DFT results

r2SCAN+U+rVV10 run on NaNi₄(CO₃)₃(OH)₃·3H₂O in P6₃ finished: Ni 3d PDOS per atom integrated over occupied states = 8.2, barycentre of the filled part of the Ni 3d band referenced to the valence band edge Ev = -2.43 eV, H 1s PDOS per atom integrated over occupied states = 0.3, barycentre of the filled part of the H 1s band referenced to the valence band edge Ev = -7.26 eV, C 2p PDOS per atom integrated over occupied states = 1.4, barycentre of the filled part of the C 2p band referenced to the valence band edge Ev = -6.65 eV